DFT results

Compound & Space group & System & Method & Remark & Result \\
\hline
(0 1 0)-oriented Fe$_3$Si$_4$ surface & C2/m, #12 & 7.2 Å slab & MS1 & - & near-Fermi-level density of states (DOS, window half-width ≈ 0.2 eV) 0.522 states/eV per atom; electron spin polarization in an energy window around E$_F$ -2.98 %; largest local spin magnetic moment μ$_{spin}$ 2.268 μB \\
AlIn$_3$N$_3$P & P3m1, #156 & - & DFT (PBEsol) & - & near-Fermi-level density of states (DOS, window half-width ≈ 0.2 eV) 0.114 states/eV per atom \\
(11-20)-oriented AsP$_2$Ta$_3$ surface & P-6m2, #187 & 8.3 Å slab & DFT (r2SCAN) & - & near-Fermi-level density of states (DOS, window half-width ≈ 0.2 eV) 0.356 states/eV per atom \\
Au$_2$Ga$_2$LaZn & P-3m1, #164 & - & r2SCAN+D3(BJ)-ATM & - & near-Fermi-level density of states (DOS, window half-width ≈ 0.2 eV) 0.429 states/eV per atom \\
BaAg2 & P6/mmm & - & mBEEF & - & near-Fermi-level density of states (DOS, window half-width ≈ 0.2 eV) 0.374 states/eV per atom; average v$_F$ 6.310 10⁵ m/s \\
AlV$_8$ & I4/mmm, #139 & - & DFT (r2SCAN) & - & near-Fermi-level density of states (DOS, window half-width ≈ 0.2 eV) 1.285 states/eV per atom \\
(10-11)-oriented Hf$_6$Zn$_7$ surface & R-3m, #166 & 4.4 Å slab & vdW-DF3-opt2 & - & near-Fermi-level density of states (DOS, window half-width ≈ 0.2 eV) 0.920 states/eV per atom \\
(0 0 1)-oriented Se$_4$Sn$_3$ surface & C2/m, #12 & 18.6 Å slab & HISS & - & near-Fermi-level density of states (DOS, window half-width ≈ 0.2 eV) 0.286 states/eV per atom \\
CaAuAl2 & Cmcm & (001) surface, 7.0 Å film & HSEsol & doubtful & near-Fermi-level density of states (DOS, window half-width ≈ 0.2 eV) 0.456 states/eV per atom \\
(1 1 0)-oriented Al$_5$Ni$_4$Rh surface & P4/mmm, #123 & 8.2 Å slab & r2SCAN+rVV10 & - & near-Fermi-level density of states (DOS, window half-width ≈ 0.2 eV) 0.512 states/eV per atom \\
BaGe$_3$Pd & - & film, in (100) orientation,, approx. thickness 9 Å, Rh instead of the outermost Pd & DFT (PBEsol) & - & near-Fermi-level density of states (DOS, window half-width ≈ 0.2 eV) 0.621 states/eV per atom \\
Nb3CrAl2C2 & P3m1 & (11-20) surface, 4.6 Å film & hybrid DFT (HSE06) & - & near-Fermi-level density of states (DOS, window half-width ≈ 0.2 eV) 0.310 states/eV per atom \\
Ca4Ag2InGa & R-3m & - & DFT (PBEsol) & - & near-Fermi-level density of states (DOS, window half-width ≈ 0.2 eV) 0.612 states/eV per atom; polycrystalline shear modulus in the Voigt-Reuss-Hill approximation 20.19 GPa; polycrystalline Young's modulus (Hill) 52.22 GPa; elastic stiffness constant C$_{11}$ 78.91 GPa; elastic stiffness constant C$_{12}$ 28.49 GPa; elastic stiffness constant C$_{13}$ 18.37 GPa \\
(10-10)-oriented Cu$_2$GaRhSc$_4$ surface & R-3m, #166 & 5.3 Å slab & hybrid DFT (HSE06) & - & near-Fermi-level density of states (DOS, window half-width ≈ 0.2 eV) 0.595 states/eV per atom \\
(0001)-oriented Mo$_6$V surface & R-3m, #166 & 6.3 Å slab & DFT (PBEsol) & - & near-Fermi-level density of states (DOS, window half-width ≈ 0.2 eV) 0.998 states/eV per atom \\
V5Ru2Fe & I4/mmm & - & HISS & - & near-Fermi-level density of states (DOS, window half-width ≈ 0.2 eV) 0.406 states/eV per atom \\
(1 0 0)-oriented Ca$_6$GaZn surface & I4/mmm, #139 & 7.8 Å slab & DFT (PBEsol) & - & near-Fermi-level density of states (DOS, window half-width ≈ 0.2 eV) 1.031 states/eV per atom \\
B$_2$U & P6/mmm, #191 & - & DFT (PBEsol) & - & near-Fermi-level density of states (DOS, window half-width ≈ 0.2 eV) 0.882 states/eV per atom; average v$_F$ 2.702 10⁵ m/s \\
(0 1 0)-oriented Ba$_2$S$_3$Y surface & C2/m, #12 & 12.6 Å slab & DFT (PBEsol) & - & near-Fermi-level density of states (DOS, window half-width ≈ 0.2 eV) 0.400 states/eV per atom \\
Ti5Co4Al & P4/mmm & (101) surface, 5.7 Å film & DFT (PBEsol) & - & near-Fermi-level density of states (DOS, window half-width ≈ 0.2 eV) 1.182 states/eV per atom; electron spin polarization in an energy window around E$_F$ 7.87 %; largest local spin magnetic moment μ$_{spin}$ 0.504 μB \\
Ca2Rh2Sb & C2/c & - & DFT (PBEsol) & - & near-Fermi-level density of states (DOS, window half-width ≈ 0.2 eV) 0.329 states/eV per atom \\
(1 0 1)-oriented GaGe$_2$V$_5$ surface & I4/mcm, #140 & 6.4 Å slab & DFT (PBEsol) & - & near-Fermi-level density of states (DOS, window half-width ≈ 0.2 eV) 1.101 states/eV per atom \\
Ni$_2$PdZn$_3$ & - & film, in (110) orientation,, approx. thickness 8 Å, Cu instead of the outermost Ni & DFT (r2SCAN) & doubtful & near-Fermi-level density of states (DOS, window half-width ≈ 0.2 eV) 0.390 states/eV per atom \\
TiV2 & - & (110) film, about 9 Å thick, with Sc for the outermost Ti & DFT (r2SCAN) & - & near-Fermi-level density of states (DOS, window half-width ≈ 0.2 eV) 1.482 states/eV per atom \\
(0 1 0)-oriented CuLaPdSn$_2$ surface & P2$_1$/m, #11 & 13.4 Å slab & DFT (PBEsol) & - & near-Fermi-level density of states (DOS, window half-width ≈ 0.2 eV) 0.573 states/eV per atom \\
(1 0 0)-oriented Al$_3$Ni$_5$ surface & Pbam, #55 & 4.9 Å slab & DFT (r2SCAN) & - & near-Fermi-level density of states (DOS, window half-width ≈ 0.2 eV) 0.769 states/eV per atom \\
CoPd2Al3 & P4/mmm & - & DFT (r2SCAN) & - & near-Fermi-level density of states (DOS, window half-width ≈ 0.2 eV) 0.361 states/eV per atom; electron spin polarization in an energy window around E$_F$ -1.59 %; largest local spin magnetic moment μ$_{spin}$ 0.809 μB \\
(1 0 1)-oriented LuPb$_2$ surface & I4/mmm, #139 & 3.6 Å slab & r2SCAN+rVV10+SOC & - & near-Fermi-level density of states (DOS, window half-width ≈ 0.2 eV) 0.616 states/eV per atom \\
LaRhGa & P4/nmm & (100) surface, 8.6 Å film & WC & - & near-Fermi-level density of states (DOS, window half-width ≈ 0.2 eV) 0.724 states/eV per atom \\
(1 1 0)-oriented Mo$_2$TaW surface & P4/mmm, #123 & 6.7 Å slab & DFT (r2SCAN) & doubtful & near-Fermi-level density of states (DOS, window half-width ≈ 0.2 eV) 1.007 states/eV per atom \\
Au$_5$Pd$_4$ & I4/mmm, #139 & - & HSE03 & - & near-Fermi-level density of states (DOS, window half-width ≈ 0.2 eV) 0.314 states/eV per atom \\
(1 1 0)-oriented IrTi$_2$V$_2$ surface & I4/mmm, #139 & 8.6 Å slab & mBEEF & - & near-Fermi-level density of states (DOS, window half-width ≈ 0.2 eV) 0.954 states/eV per atom \\